Simulation summary

| Compound | Symmetry | Functional | Result |
|---|---|---|---|
| La-Ta-Ir compound La2TaIr3 | R-3m | r²SCAN | volume-normalised absorption cross-section of a small spherical particle in water over 400–700 nm 11 μm²/μm³; volume-normalised absorption cross-section of a small spherical particle in water over 700–1350 nm 5.4 μm²/μm³ |
| Nb2PdSe2S4 | C2/m | r²SCAN+rVV10 | single-crystal elastic constant C44 21.1 GPa; single-crystal elastic constant C55 18.3 GPa; single-crystal elastic constant C66 12.0 GPa; single-crystal elastic constant C15 2.5 GPa; single-crystal elastic constant C25 3.4 GPa; single-crystal elastic constant C35 20.7 GPa |